DFT results

r²SCAN+D4 predicts that an Ag atom occupying a Zn lattice site (Ag_Zn) in ZnBF5 in C2/c (substituted fraction x = 1/4) has a calculated largest eigenvalue gap in the neighborhood of the Fermi level of 4.332 eV and a calculated energy gap between occupied and unoccupied states of 1.329 eV. r2SCAN gives a neutral Ni antisite on the Ir site (Ni_Ir) in ScIr2NiB (scandium iridium nickel boride) in P4/mmm (30-atom supercell) an average outward displacement of the defect's nearest neighbors of -0.109 Å and a maximum host-atom displacement Δr_max of 0.109 Å. HSE06 predicts that intermetallic WMo(111) surface in Fd-3m (3.6-Å-thick slab) has a vacuum work function of 4.17 eV. SevenNet-0 (machine-learned potential) predicts that intermetallic ScTiHf2Pd12 in I4/mmm has an enthalpy of formation of -0.81 eV atom⁻¹. HSE12s+SOC gives an ultrathin sheet of TaWReS6 (tantalum tungsten rhenium sulfide) in Cm (3-layer) a calculated band gap Eg of 1.11 eV. r²SCAN+rVV10 gives the (001) surface of CrNi2 in I4/mmm (10.7 Å film) a DOS near EF (about ±0.2 eV) of 1.221 states/eV per atom. HSE06 gives a Ga atom occupying a Pt lattice site (Ga_Pt) in intermetallic HfRhPtZn in I-4m2 (substituted fraction x = 1/8) a substitutional energy of 2.35 eV. r²SCAN+SOC gives a Pt atom occupying a Cu lattice site (Pt_Cu) in intermetallic Mo6IrCu in Pm-3 (substituted fraction x = 1/4) a DOS near EF (about ±0.4 eV) of 0.944 states/eV per atom. r2SCAN gives intermetallic La5Ru2 in P-1 a DOS near EF (about ±0.4 eV) of 0.911 states/eV per atom. HISS predicts that La substituting for Sc (9-fold site) in Sc6Ru5Sn in C2/m (1 in 12) has a DOS near EF (about ±0.4 eV) of 0.298 states/eV per atom. BEEF-vdW predicts that a (010)-oriented surface of LiAg3Ru2O6 (lithium silver ruthenium oxide) in C2/m (13.3-Å-thick slab) (remark: doubtful: the cells may be in different spin or electronic states, so their differences needn't come from the stated change) has a vacuum work function of 5.22 eV. r2SCAN predicts that EuRh3B (europium rhodium boride) in R-3m (remark: doubtful: the run may have ended in a false, metastable or unconverged electronic or spin state) has a DOS near EF (about ±0.4 eV) of 1.433 states/eV per atom, a spin polarization P close to the Fermi level of 66.08 % and a largest local spin magnetic moment μ_spin of 6.557 Bohr magnetons. r2SCAN gives intermetallic Ti2FePt(110) surface in P4/mmm (6.0-Å-thick slab) a ⟨dNN⟩ of 2.536 Å, a film thickness t from the outermost nuclear positions of 4.307 Å and a separation of the closest pair of atoms of 2.404 Å. r2SCAN predicts that In3Se2S2(110) surface in C2/m (3.7-Å-thick slab) has a calculated band gap Eg of 0.00 eV. r²SCAN+rVV10+SOC gives an ultrathin sheet of uranyl difluoride in R-3m (layer count 1) an IP of 9.08 eV. r2SCAN gives a Cd atom occupying an Ag lattice site (Cd_Ag) in intermetallic AgAl4 in I4/mmm (substituted fraction x = 1/5) a substitutional energy of 0.59 eV.